Task: estimate the r²SCAN+rVV10 result for a C atom (in CH3; bonded to 3 H, and to Si of the surface) of reacted SiMe3(NMe2) (split into C4H11NSi (on N and Si), H (on N) and CH3 (on Si)) on pristine (0001) facet of β-phase Si<sub>3</sub>N<sub>4</sub> (coverage = 0.67/nm2) (remark: the surface is metastable, as it has a lower form; other products may be lower).
Answer: length of the shortest carbon–hydrogen bond 1.08 Å, largest bonded C–H distance 1.09 Å, C(adsorbate)-Si(surface) bond distance 1.86 Å and z coordinate relative to the highest non-hydrogen atom of the slab without adsorbate 1.3 Å

Q: What does r²SCAN+rVV10 give for a C atom (in C2H6N; bonded to 3 H and N; one of 2 alike) of the adsorbed product of the step Ti(NMe2)4 → Ti(NMe2)3* + NMe2* on half-monolayer (2×1) phase of O in triply coordinated sites on Mo(110) (coverage = 0.89/nm2) (remark: the product may have lower forms)?
A: The length of the shortest carbon–hydrogen bond is 1.09 Å, the largest bonded C–H distance is 1.10 Å, the internuclear distance of the carbon-nitrogen bond is 1.47 Å and the z coordinate relative to the highest non-hydrogen atom of the slab without adsorbate is 1.7 Å.

Q: What does r²SCAN+rVV10 give for a C atom (in CH3; bonded to 3 H, and to Al of the surface) of reacted SiMe3F (split into C2H6FSi (on Al and O) and CH3 (on Al)) on clean α-Al<sub>2</sub>O<sub>3</sub>(0001) (coverage = 0.73/nm2) (remark: other products may be lower)?
A: The length of the shortest carbon–hydrogen bond is 1.09 Å, the largest bonded C–H distance is 1.10 Å, the C(adsorbate)-Al(surface) bond distance is 1.97 Å and the z coordinate relative to the highest non-hydrogen atom of the slab without adsorbate is 2.6 Å.

Q: What does r²SCAN+rVV10 give for a C atom (bonded to 2 H, and to 3 Ir of the surface) of intact adsorbed CH2 on Ir(111)-(2×2)-O (θ = 1/4, fcc sites) (coverage = 0.98/nm2) (remark: partly dissociated, with a bond stretched by over 18%; at best metastable, as a reacted form is lower)?
A: The length of the shortest carbon–hydrogen bond is 1.09 Å, the largest bonded C–H distance is 1.28 Å, the length of the shortest bond from carbon to surface iridium is 2.01 Å, the d<sub>max</sub>(C–Ir_surf) is 2.18 Å and the z coordinate relative to the highest non-hydrogen atom of the slab without adsorbate is 0.2 Å.